Within DFT (r2SCAN), TmCo₂Ge₂ (I4/mmm, tetragonal) is found to have an electronic density of states near the Fermi level (within about 0.2 eV) of 0.976 states/eV per atom, a near-E_F spin polarization of -53.99 % and a largest local magnetic moment (spin contribution) of 1.588 μB.
VPdAu (110) (I4mm, tetragonal) (13.6 Å thin film) was studied in DFT (PBEsol) (remark: doubtful), where its electronic density of states near the Fermi level (within about 0.2 eV) equals 0.918 states/eV per atom, its near-E_F spin polarization equals 6.99 % and its largest local magnetic moment (spin contribution) equals 1.585 μB.
Within hybrid DFT (HSE06), Sc₂HfP₂ (100) (P4/mbm, tetragonal) (13.8 Å thin film) is found to have an electronic density of states near the Fermi level (within about 0.2 eV) of 0.560 states/eV per atom.
ordered Ta₀.₅Nb₀.₅N (10-10) (P-62m, hexagonal) (10.3 Å thin film) was studied in r2SCAN+SOC, where its electronic density of states near the Fermi level (within about 0.2 eV) equals 0.400 states/eV per atom.
Pt₂Ni (001) (I4₁/amd, tetragonal) (22.8 Å thin film) was studied in r2SCAN+rVV10, where its electronic density of states near the Fermi level (within about 0.2 eV) equals 1.111 states/eV per atom, its near-E_F spin polarization equals -55.55 % and its largest local magnetic moment (spin contribution) equals 1.045 μB.
Within mTASK, the (010) surface of YIr2B2 (Fddd) (4.6 Å film) is found to have an electronic density of states near the Fermi level (within about 0.2 eV) of 0.562 states/eV per atom.
BaPtNiAl₅ (100) (Imm2, orthorhombic) (8.2 Å thin film) was studied in WC, where its electronic density of states near the Fermi level (within about 0.2 eV) equals 0.578 states/eV per atom.
The (001) surface of RhPt8Pd2 (C2/m) (17.8 Å film) was studied in hybrid DFT (HSE06), where its electronic density of states near the Fermi level (within about 0.2 eV) equals 1.208 states/eV per atom.